TaN (P-62m), Ga migration by the interstitial mechanism / optB86b-vdW on r2SCAN geometries (remark: not checked against measurements; may not be converged with the cell's size) / solution energy at the highest saddle (against bulk Ga): 10.65 eV